Computed values

Formula; Space group; Method; Density [g/cm³]; Energy above competing phases [meV/atom]; States at Fermi level [per eV per atom]
Cs2MgV8Si16O46; P1; r2SCAN+U+rVV10; 2.57; 55; 0.08